compound, symmetry, method, result
Cu2CdSiTe2S2, C2, DFT (r2SCAN), elastic constant C46 1.2 GPa
Ta2Ru3Ga, P4/mmm, DFT (r2SCAN), magnitude of e²qQ/h at the Ga site 15.6 MHz; Ga NQR frequency ν_NQR (highest line) 7.79 MHz
Ti4V2O9, Cc, r²SCAN+U, elastic constant C46 4.9 GPa
monoclinic KEu2I5, "P2_1/c, No. 14", r²SCAN+rVV10, saturation magnetisation μ_0M_s 0.53 T